Simulation summary

1. H-passivated 4H-SiC(0001), one H per surface Si, after H→I exchange of 6.1 atoms per nm², reaction H(surface) + HI(g) → I(surface) + H2(g), 0.98 nm² surface cell: RPBE//r²SCAN+rVV10 (remark: r2SCAN+rVV10 missed its lab check on metals; on the hexagonally stacked one of this polytype's two terraces) average reaction energy from zero to this coverage 0.08 eV, mean differential reaction energy over the coverage step from 3.1 per nm² to this coverage 0.55 eV